Calculated properties

crystal	system	method	remark	result
a-InGaZnO$_{4}$ (cooling rate 270 K/ps)	Zn atom (bonded to 4 O; 3.36 Å from the defect) at interstitial H (charge -1; as a hydroxyl; nearest metals Zn at 2.5 Å, In at 2.7 Å, Ga at 2.9 Å, In at 3.0 Å and In at 3.0 Å)	DFT (r2SCAN)	such values missed their lab check; a learned potential made the glass; it may ionize in a larger cell; metals trap two of the electrons, and in HSE06 such forms are almost never as stable as charge +1	zinc-67 quadrupolar coupling C_Q 17.7 MHz; quadrupolar asymmetry parameter η$_{Q}$ 0.33
amorphous In-Ga-Zn oxide (In:Ga:Zn = 2:1:3)	Zn atom (bonded to 4 O; 2.45 Å from the defect) at an O vacancy (charge 0; the missing O was bonded to 2 In and 2 Zn; nearest metals Zn at 1.6 Å, In at 1.7 Å, In at 2.4 Å, Zn at 2.4 Å and Zn at 3.7 Å)	LAK on r²SCAN geometries	such values missed their lab check; a learned potential made the glass	zinc-67 quadrupolar coupling C_Q 25.4 MHz
amorphous In-Ga-Zn oxide (In:Ga:Zn = 1:1:4)	Zn atom (with a share of the trapped electrons; neighbours O at 1.91, 1.99 and 2.10 Å; nearest metal Zn at 2.42 Å; 1.83 Å from the defect) at an O vacancy (charge 0; the missing O was bonded to 1 In and 3 Zn; nearest metals Zn at 1.5 Å, Zn at 1.7 Å, Zn at 1.8 Å, In at 2.3 Å and Zn at 3.3 Å)	DFT (r2SCAN)	such values missed their lab check; a learned potential made the glass	zinc-67 quadrupolar coupling C_Q 21.0 MHz; quadrupolar asymmetry parameter η$_{Q}$ 0.75
amorphous In-Zn-O with In:Zn = 1:5	Zn atom (bonded to 5 O; 3.57 Å from the defect) at an O vacancy (charge +2; the missing O was bonded to 3 In and 2 Zn; nearest metals In at 2.5 Å, In at 2.5 Å, Zn at 2.5 Å, In at 2.6 Å and Zn at 2.7 Å)	LAK on r²SCAN geometries	such values missed their lab check; a learned potential made the glass; the sign means little, as η is near 1	zinc-67 quadrupolar coupling C_Q -16.9 MHz
amorphous In-Zn oxide (In:Zn = 1:3)	Zn atom (bonded to 4 O; 3.65 Å from the defect) at an O vacancy (charge 0; the missing O was bonded to 1 In and 3 Zn; nearest metals Zn at 1.7 Å, Zn at 1.9 Å, In at 2.2 Å, Zn at 2.4 Å and Zn at 3.1 Å)	DFT (r2SCAN)	such values missed their lab check; a learned potential made the glass; it may ionize in a larger cell	zinc-67 quadrupolar coupling C_Q 40.9 MHz; quadrupolar asymmetry parameter η$_{Q}$ 0.44
amorphous Ga-Zn oxide (Ga:Zn = 2:1)	Zn atom (bonded to 4 O at 1.93 to 2.00 Å), defect-free, quenched sample 1	r²SCAN with semicore states	such values missed their lab check; a learned potential made the glass	zinc-67 quadrupolar coupling C_Q -10.9 MHz
amorphous multicomponent oxide with In, Ga and Zn cations in a mole ratio of 1:3:2	Zn atom (neighbours O at 1.96, 2.00 and 2.03 Å; H at 1.66 Å; nearest metal Zn at 3.04 Å; 1.66 Å from the defect) at interstitial H (charge -1; as H on metal; nearest metals Zn at 1.7 Å, Zn at 1.7 Å, Ga at 2.8 Å, Ga at 3.0 Å and Ga at 3.4 Å)	DFT (r2SCAN)	such values missed their lab check; a learned potential made the glass; usually not the lowest form at this charge	zinc-67 quadrupolar coupling C_Q 19.6 MHz; quadrupolar asymmetry parameter η$_{Q}$ 0.10
amorphous multicomponent oxide with In, Ga and Zn cations in a mole ratio of 1:1:2	Zn atom (bonded to 4 O; 3.17 Å from the defect) at an O vacancy holding one H (charge -1; as H on metal; the missing O was bonded to 2 In and 2 Zn; nearest metals Zn at 1.6 Å, In at 1.9 Å, Zn at 2.3 Å, In at 2.8 Å and Zn at 3.5 Å)	HSE06 on r²SCAN geometries	such values missed their lab check; a learned potential made the glass; metals trap two of the electrons, and in HSE06 such forms are almost never as stable as charge +1	zinc-67 quadrupolar coupling C_Q 33.4 MHz
amorphous multicomponent oxide with In, Ga and Zn cations in a mole ratio of 1:3:6	Zn atom (bonded to 4 O; 3.99 Å from the defect) at an O vacancy holding one H (charge +1; as H on metal; the missing O was bonded to 1 Ga and 3 Zn; nearest metals Zn at 1.7 Å, Zn at 1.9 Å, Zn at 2.2 Å, Ga at 2.9 Å and Zn at 2.9 Å)	LAK on r²SCAN geometries	such values missed their lab check; a learned potential made the glass	zinc-67 quadrupolar coupling C_Q -17.9 MHz
amorphous Ga-Zn-O with Ga:Zn = 1:1	Zn atom (bonded to 4 O; 3.57 Å from the defect) at an O vacancy holding two H (charge +2; as one H on metal and a hydroxyl; the missing O was bonded to 2 Ga and 1 Zn; nearest metals Ga at 1.7 Å, Ga at 2.1 Å, Zn at 2.2 Å, Zn at 3.3 Å and Zn at 3.5 Å)	DFT (r2SCAN)	such values missed their lab check; a learned potential made the glass	zinc-67 quadrupolar coupling C_Q -25.2 MHz; quadrupolar asymmetry parameter η$_{Q}$ 0.68
amorphous Ga-Zn oxide (Ga:Zn = 1:5)	Zn atom (bonded to 4 O; 3.02 Å from the defect) at interstitial H (charge -1; as H on metal; nearest metals Zn at 1.7 Å, Zn at 2.0 Å, Zn at 2.2 Å, Zn at 3.0 Å and Ga at 3.2 Å)	LAK on r²SCAN geometries	such values missed their lab check; a learned potential made the glass; usually not the lowest form at this charge	zinc-67 quadrupolar coupling C_Q 23.1 MHz
amorphous In-Ga-Zn oxide (In:Ga:Zn = 4:2:3)	Zn atom (bonded to 3 O; to 4 O without the defect; 1.86 Å from the defect) at an O vacancy (charge 0; the missing O was bonded to 1 In, 1 Ga and 1 Zn; nearest metals In at 1.4 Å, Zn at 1.9 Å, Zn at 2.7 Å, Ga at 3.1 Å and In at 3.4 Å)	DFT (r2SCAN)	such values missed their lab check; a learned potential made the glass; the sign means little, as η is near 1	zinc-67 quadrupolar coupling C_Q 17.6 MHz; quadrupolar asymmetry parameter η$_{Q}$ 0.94
amorphous multicomponent oxide with In, Ga and Zn cations in a mole ratio of 5:1:6	Zn atom (bonded to 4 O; 2.48 Å from the defect) at interstitial H (charge +1; as a hydroxyl; nearest metals Zn at 2.5 Å, In at 2.5 Å, Ga at 2.6 Å, Zn at 2.7 Å and Zn at 3.0 Å)	LAK on r²SCAN geometries	such values missed their lab check; a learned potential made the glass; includes a lasting rearrangement of the glass	zinc-67 quadrupolar coupling C_Q 24.7 MHz
amorphous Ga-Zn oxide (Ga:Zn = 1:2)	Zn atom (bonded to 4 O at 1.89 to 2.07 Å), defect-free, quenched sample 2	HSE06 on r²SCAN geometries	such values missed their lab check; a learned potential made the glass; the sign means little, as η is near 1	zinc-67 quadrupolar coupling C_Q 22.5 MHz
amorphous multicomponent oxide with In, Ga and Zn cations in a mole ratio of 3:1:2	Zn atom (bonded to 3 O and 1 H; to 4 O without the defect; 1.92 Å from the defect) at an O vacancy holding two H (charge +2; as one H on metal and a hydroxyl; the missing O was bonded to 1 In, 1 Ga and 2 Zn; nearest metals Zn at 1.7 Å, Ga at 2.0 Å, Zn at 2.1 Å, In at 3.0 Å and Ga at 3.4 Å)	LAK on r²SCAN geometries	such values missed their lab check; a learned potential made the glass; includes a lasting rearrangement of the glass	zinc-67 quadrupolar coupling C_Q 26.8 MHz
amorphous multicomponent oxide with In, Ga and Zn cations in a mole ratio of 1:2:1	Zn atom (bonded to 5 O at 1.94 to 2.44 Å), quenched structure 1, no defects	DFT (r2SCAN)	such values missed their lab check; a learned potential made the glass	zinc-67 quadrupolar coupling C_Q 19.7 MHz; quadrupolar asymmetry parameter η$_{Q}$ 0.10